CaB2O4 (space group Aea2) by TASK => excess of the minimum direct energy gap over Eg (DFT, TASK functional) 0.05 eV
monoclinic LiGa₂BrCl₆ (space group C2, #5) by TASK => excess of the minimum direct energy gap over Eg (DFT, TASK functional) 0.14 eV
rhombohedral AgOTf (space group R3̄, #148) by TASK => excess of the minimum direct energy gap over Eg (DFT, TASK functional) 0.56 eV
2H delafossite silver aluminum oxide by TASK => excess of the minimum direct energy gap over Eg (DFT, TASK functional) 1.09 eV